{"compound": "an adlayer of acac on Co/Si-terminated CoSi2(110)", "system": "1.62 nm² cell, acac: acetylacetonate", "method": "rev-vdW-DF2", "remark": "lies above a mixture of thinner and denser layers in rev-vdW-DF2", "work function at an adsorbate density of 4.3 nm⁻² [eV]": 2.90, "average Bader charge per adsorbate at a coverage of 4.3 nm⁻² [e]": -0.95}
{"compound": "an adlayer of cod on Ir(111)", "system": "1.61 nm² cell, cod: 1,5-cyclooctadiene", "method": "rev-vdW-DF2", "remark": "a forced packing, past saturation", "work function at an adsorbate density of 3.7 nm⁻² [eV]": 4.35, "average Bader charge per adsorbate at a coverage of 3.7 nm⁻² [e]": -0.15, "work function at an adsorbate density of 4.3 nm⁻² [eV]": 4.37, "average Bader charge per adsorbate at a coverage of 4.3 nm⁻² [e]": -0.17, "work function at an adsorbate density of 5.0 nm⁻² [eV]": 4.08, "average Bader charge per adsorbate at a coverage of 5.0 nm⁻² [e]": -0.19}
{"compound": "adsorbed layer of Zn atoms on Ru(0001)", "system": "1.02 nm² cell", "method": "rev-vdW-DF2", "remark": "lies above a mixture of thinner and denser layers in rev-vdW-DF2", "work function at an adsorbate density of 3.9 nm⁻² [eV]": 4.46, "average Bader charge per adsorbate at a coverage of 3.9 nm⁻² [e]": 0.14, "work function at an adsorbate density of 5.9 nm⁻² [eV]": 4.35, "average Bader charge per adsorbate at a coverage of 5.9 nm⁻² [e]": 0.13, "work function at an adsorbate density of 7.9 nm⁻² [eV]": 4.54, "average Bader charge per adsorbate at a coverage of 7.9 nm⁻² [e]": 0.11}
{"compound": "adlayer of EtCp on Al-terminated RuAl(100)", "system": "1.61 nm² cell", "method": "rev-vdW-DF2", "work function at an adsorbate density of 5.6 nm⁻² [eV]": 3.86, "average Bader charge per adsorbate at a coverage of 5.6 nm⁻² [e]": -0.77}
{"compound": "NH(ads) layer on hex-MoSi2(10-11) (Si-term.)", "system": "1.07 nm² cell", "method": "rev-vdW-DF2", "remark": "the surface itself rearranges; lies above a mixture of thinner and denser layers in rev-vdW-DF2; may be far too high, as forms that rebuild the surface were set aside", "work function at an adsorbate density of 16.9 nm⁻² [eV]": 2.59, "average Bader charge per adsorbate at a coverage of 16.9 nm⁻² [e]": -1.45}
{"compound": "BH-covered Mo(321)", "system": "1.11 nm² cell", "method": "rev-vdW-DF2", "work function at an adsorbate density of 8.1 nm⁻² [eV]": 4.71, "average Bader charge per adsorbate at a coverage of 8.1 nm⁻² [e]": -0.51, "work function at an adsorbate density of 10.8 nm⁻² [eV]": 4.97, "average Bader charge per adsorbate at a coverage of 10.8 nm⁻² [e]": -0.49, "work function at an adsorbate density of 13.5 nm⁻² [eV]": 4.78, "average Bader charge per adsorbate at a coverage of 13.5 nm⁻² [e]": -0.42}
{"compound": "H adsorbed on clean Cu(110), coverage 8.4 nm⁻²", "system": "0.72 nm² cell", "method": "r2SCAN+rVV10", "remark": "this method missed its lab check on level shifts", "electronic work function [eV]": 5.05, "ΔΦ relative to the unmodified surface [eV]": 0.51}
{"compound": "bare TiN(100) following bromine adsorption, 2.8 × 10¹⁴ cm⁻² Br added", "system": "0.71 nm² cell", "method": "r2SCAN+rVV10", "electronic work function [eV]": 5.30, "ΔΦ relative to the unmodified surface [eV]": 2.50}